DFT results

CsNaMgO2 [C2/c] by DFT (r2SCAN) => static dielectric constant 10
palmierite-type Ba3P2O8 by DFT (r2SCAN) => static dielectric constant 14